Crystal; Space group; Case; Method; Remark; Result
hexagonal Al5W; P6322; Al vacancy, the 2d Al site; PBEsol + defect scattering theory; "not checked against measurements; only the initial slope, as a whole at.% may add far less"; direction-averaged residual resistivity per atomic percent in the dilute limit 16.7 μΩ cm per at.%
bixbyite indium oxide; Ia-3; O self-interstitial, charge -1, spin 1/2, about C1 symmetry; PBEsol on HSE06 geometries; this charge is never the stable one; "total spin population on the In atoms 0.00 electrons; total spin population on the O atoms 1.00 electrons"